Computed values

With CCSD(T)//ωB97X-D3(BJ), we obtain for the gas-phase ion-pair formation e⁻ + RuMeCl → RuMe⁺ + Cl⁻ + e⁻ (remark: not checked against measurements; a ground state's spin is unsure) a thermochemical threshold energy at 0 K of 7.65 eV.
With rev-vdW-DF2, we obtain for CH3CH2C(O)CHCHCHCH on the (111) surface of nickel (remark: this method missed its lab check) a formation energy (against CH4(g), H2O(g) and H2(g)) of 5.90 eV.
Calculations on the dissociation of adsorbed NH into adsorbed H and N on Cu(111) with harmonic transition-state theory on r2SCAN+rVV10//rev-vdW-DF2 (remark: the same calculation in rev-vdW-DF2 missed its lab check on barriers) yield a log10 of the forward rate constant in s⁻¹ (200 °C) of -8.1, a log10 of the forward rate constant in s⁻¹ (300 °C) of -4.4, a log10 of the forward rate constant in s⁻¹ (400 °C) of -1.7 and a log10 of the backward rate constant in s⁻¹ (300 °C, per site at unit coverages) of 5.1.
Calculations on polar orthorhombic ZrO2 (space group 29) with cation-site Ba at 6.25% and compensating O vacancies on 3.12% of the O sublattice (stress-free, one quasi-random Zr30Ba2O62 cell, single domain, axis 1 the long one and 3 along the polarization as counted from fluorite) with GGA-PBEsol (remark: not checked against measurements) yield an elastic constant C11 of 322 GPa, an elastic constant C22 of 301 GPa, an elastic constant C33 of 313 GPa, an elastic constant C23 of 100 GPa, an elastic constant C13 of 98 GPa and an elastic constant C12 of 120 GPa.
With r2SCAN-D4//ωB97X-D3(BJ), we obtain for the gas-phase dissociative electron attachment e⁻ + GeCp(OH) → GeCp⁻ (rearranged) + OH (remark: not checked against measurements) a thermochemical threshold energy at 0 K of 3.50 eV.
Calculations on the surface dissociation step CH3NHCH* + * → CH3NHC* + H* on Al/Co-terminated CoAl(110) with optB88-vdW//rev-vdW-DF2 (remark: not checked against measurements) yield a reaction energy (each species adsorbed separately) of -0.95 eV.
Calculations on the removal of one surface atom as MoO2F2(g) on Mo(110), with half a layer of O in threefold hollows (2×1), after adsorbing 14.3 F per nm² (1.12 nm² cell) with RPBE//r2SCAN+rVV10 (remark: not checked against measurements; a rebuilt layer, which a real surface needn't reach; an upper bound) yield a removal energy (at the easiest site found, with any ligands taken from the surface) of 1.33 eV.
Calculations on gaseous COI2 (name: diiodooxocarbon) with r2SCAN-D4//ωB97X-D3(BJ) (remark: this method's mean absolute error is over its lab check's limit) yield a vertical ionization energy of 9.37 eV.
With r2SCAN-D4/SMD//B3LYP-D4, we obtain for the HF + SiH(OH)(AsH2)(SiH3) reaction yielding SiF(OH)(AsH2)(SiH3) + H2 in water (undissociated molecules at 1 mol/L in pure water, no explicit solvent) (remark: checked against only a few measurements; the continuum hydrates HF too weakly) a Gibbs energy of reaction at 25 °C of -119.3 kJ/mol.
Calculations on aqueous complex formation ([Mn(H2O)6]^2+ + C6H4N3^- = [Mn(C6H4N3)(H2O)5]^+ + H2O) (ligand, in any protonation state: benzotriazole) with r2SCAN-D4/SMD//B3LYP-D4 with no outer waters (remark: the same calculation in ωB97M-V/SMD missed its lab check; the method's mean absolute error on like measurements is 8.8 log units; a structure keeps a stray imaginary mode) yield a log10 of the binding constant at 25 °C of 6.6.
With r²SCAN, we obtain for cubic (B1) Al0.75Sc0.25N with 4.17% cation-site Zn and 4.17% anion-site O substitution (stress-free, one quasi-random Al34Sc12Zn2N46O2 cell) (remark: the same calculation in r2SCAN+rVV10 missed its lab check) an energy relative to the wurtzite phase of 223.0 meV per formula unit.
Calculations on a Ga atom (bonded to 6 O; to 5 O without the defect; 2.40 Å from the defect) at interstitial H (charge -1; as a hydroxyl; nearest metals Ga at 2.4 Å, Ga at 2.4 Å, Ga at 2.8 Å, Ga at 3.2 Å and Ga at 3.4 Å) in glassy Ga2O3 with r²SCAN (remark: such values missed their lab check; a learned potential made the glass; metals trap two of the electrons, and in HSE06 such forms are almost never as stable as charge +1; includes a lasting rearrangement of the glass) yield a quadrupole coupling C_Q of ⁷¹Ga of -14.1 MHz and a field-gradient asymmetry η of 0.38.
Calculations on the complexation reaction [Ge(OH)4] + C6H8O7 → [Ge(C6H6O7)(OH)2(H2O)2] in water (ligand, in any protonation state: citrate) with ωB97M-V/SMD//B3LYP-D4 with 12 explicit outer waters (remark: not checked against measurements, and ωB97M-V/SMD's mean absolute error on binding constants is 1.8 log units) yield a log10 of the equilibrium constant at 25 °C of 2.4 and a standard Gibbs energy of reaction at 25 °C of -13.7 kJ/mol.
Calculations on an O vacancy with added H near the interface of amorphous HfO2 on amorphous SiO2 (1.2 Å into the amorphous HfO2 from interface 1) with HSE (remark: one site in one model) yield a net spin moment (charge state +1) of 0.00 μB, a length of the H atom's shortest bond, to Hf (charge state +1) of 2.021 Å and an intrinsic atomic orbital (IAO) charge of the H atom (charge state +1) of -0.33 e.
Calculations on an O atom (neighbours Ga at 1.88 Å (which has 4 O), Zn at 2.04 Å (4 O), In at 2.11 Å (5 O), Zn at 2.37 Å (4 O); 2.05 Å from the defect) at an O vacancy (charge +2; the missing O was bonded to 2 In and 2 Zn; nearest metals Zn at 2.1 Å, In at 2.3 Å, In at 2.4 Å, Zn at 2.6 Å and Ga at 3.2 Å) in glassy InGaZnO4 with r²SCAN (remark: such values missed their lab check; a learned potential made the glass; the sign means little, as η is near 1) yield a quadrupole coupling C_Q of ¹⁷O of 3.43 MHz and a field-gradient asymmetry η of 0.84.
With rev-vdW-DF2, we obtain for the reaction WO2Cl2* + SiH3* → WO2Cl* + SiH3Cl* on W(110) (remark: this method puts whole depositions too far uphill; a pose with a barely broken bond is lower) a reaction energy (each species adsorbed separately) of 0.14 eV.